Task: estimate the r2SCAN result for tetragonal InDy2Ge2 (space group P4/mbm, #127).
Answer: nearest neighbours (Ge–Ge) 2.51 Å, nearest neighbours (In–Ge) 2.92 Å and nearest neighbours (Dy–Ge) 2.95 Å

Task: estimate the r2SCAN+rVV10 result for monoclinic C7H8N2S (space group P2_1/c, #14).
Answer: nearest neighbours (H–N) 1.03 Å, nearest neighbours (C–H) 1.08 Å, nearest neighbours (C–N) 1.30 Å, nearest neighbours (C–C) 1.37 Å and nearest neighbours (C–S) 1.71 Å

Task: estimate the r2SCAN+rVV10 result for Cs2SrMgSb2 (space group Ibam).
Answer: nearest neighbours (Mg–Sb) 2.98 Å, nearest neighbours (Sr–Sb) 3.26 Å and nearest neighbours (Cs–Sb) 3.80 Å

Task: estimate the r2SCAN result for tetragonal ZnNiLaGe2 (space group P4/nmm, #129).
Answer: nearest neighbours (Ni–Ge) 2.38 Å, nearest neighbours (Zn–Ge) 2.61 Å and nearest neighbours (La–Ge) 3.19 Å

Q: What does r2SCAN give for La2CoAu (space group R-3m)?
A: The nearest neighbours (La–Co) is 2.81 Å and the nearest neighbours (La–Au) is 3.17 Å.

Task: estimate the r2SCAN result for cubic Tl2LaLi (space group Fm-3m, #225).
Answer: nearest neighbours (La–Tl) 3.27 Å and nearest neighbours (Li–Tl) 3.27 Å

Q: What does r2SCAN+rVV10 give for C16H22N10O10 (space group P-1)?
A: The nearest neighbours (C–H) is 1.08 Å, the nearest neighbours (O–N) is 1.22 Å, the nearest neighbours (N–N) is 1.35 Å and the nearest neighbours (C–N) is 1.36 Å.

Task: estimate the r2SCAN result for cubic Al8Fe5 (space group I-43m, #217).
Answer: nearest neighbours (Fe–Fe) 2.48 Å and nearest neighbours (Fe–Al) 2.53 Å

Task: estimate the r2SCAN+rVV10 result for Cs2GeTe4 (space group Pnma).
Answer: nearest neighbours (Ge–Te) 2.57 Å and nearest neighbours (Cs–Te) 3.85 Å

Q: What does r2SCAN+rVV10 give for monoclinic HgGeSe (space group C2/m, #12)?
A: The nearest neighbours (Ge–Se) is 2.53 Å and the nearest neighbours (Hg–Hg) is 2.85 Å.

Q: What does r2SCAN give for Mg2NiCu (space group P4/mmm)?
A: The nearest neighbours (Mg–Ni) is 2.63 Å and the nearest neighbours (Mg–Cu) is 2.69 Å.

Q: What does r2SCAN+rVV10 give for La2Zn2I (space group R-3m)?
A: The nearest neighbours (Zn–Zn) is 2.55 Å, the nearest neighbours (La–Zn) is 3.11 Å and the nearest neighbours (La–I) is 3.44 Å.

Q: What does r2SCAN+rVV10 give for monoclinic Bi2GaBa (space group C2/c, #15)?
A: The nearest neighbours (Ga–Bi) is 2.78 Å and the nearest neighbours (Ba–Ga) is 3.57 Å.

Q: What does r2SCAN give for Ca2Ni3AlP4 (space group P-4m2)?
A: The nearest neighbours (Ni–P) is 2.26 Å, the nearest neighbours (Al–P) is 2.42 Å and the nearest neighbours (Ca–P) is 2.99 Å.

Task: estimate the r2SCAN+U result for monoclinic VLa2CaO6 (space group P2_1/c, #14).
Answer: nearest neighbours (V–O) 1.88 Å, nearest neighbours (Ca–O) 2.27 Å and nearest neighbours (La–O) 2.36 Å

Q: What does r2SCAN give for Y2RuAg (space group P4/mmm)?
A: The nearest neighbours (Y–Ru) is 2.94 Å and the nearest neighbours (Y–Ag) is 3.16 Å.

Q: What does r2SCAN give for orthorhombic CaCO3 (space group Pnma, #62)?
A: The nearest neighbours (C–O) is 1.28 Å and the nearest neighbours (Ca–O) is 2.36 Å.

Task: estimate the r2SCAN result for HfMn2Co9 (space group R-3m).
Answer: nearest neighbours (Co–Co) 2.32 Å, nearest neighbours (Mn–Co) 2.71 Å and nearest neighbours (Hf–Co) 2.73 Å

Q: What does r2SCAN give for hexagonal Pd2CaB (space group P6_222, #180)?
A: The nearest neighbours (Pd–B) is 2.09 Å and the nearest neighbours (Ca–B) is 3.00 Å.

Q: What does r2SCAN give for LaAg4In (space group F-43m)?
A: The nearest neighbours (Ag–Ag) is 2.81 Å, the nearest neighbours (Ag–In) is 3.31 Å and the nearest neighbours (La–Ag) is 3.31 Å.

Q: What does r2SCAN+rVV10 give for Mn3PtTe8 (space group R-3m)?
A: The nearest neighbours (Pt–Te) is 2.69 Å and the nearest neighbours (Mn–Te) is 2.71 Å.

Task: estimate the r2SCAN result for orthorhombic Zn5ScLa6 (space group Cmmm, #65).
Answer: nearest neighbours (La–Zn) 3.14 Å and nearest neighbours (La–Sc) 3.37 Å

Q: What does r2SCAN give for monoclinic AlZn6AuBa2 (space group C2/m, #12)?
A: The nearest neighbours (Au–Zn) is 2.54 Å, the nearest neighbours (Zn–Zn) is 2.55 Å, the nearest neighbours (Zn–Al) is 2.58 Å and the nearest neighbours (Ba–Zn) is 3.48 Å.

Task: estimate the r2SCAN result for Mg5Au6In (space group Immm).
Answer: nearest neighbours (Mg–Au) 2.79 Å and nearest neighbours (Au–In) 2.92 Å